r²SCAN+rVV10 run on trigonal HgCdS2 (mercury cadmium sulfide) (P3m1, trigonal) finished: electron band mass = 0.09 m0
r2SCAN meta-GGA run on orthorhombic Pr2HfS5 (praseodymium hafnium sulfide) (Pnma, orthorhombic) finished: electron band mass = 0.62 m0
r2SCAN meta-GGA run on NaCdF3 (R3c) finished: electron band mass = 0.52 m0
r²SCAN+U+rVV10 run on (NH4)2V3O8 (P4bm) finished: electron band mass = 9.80 m0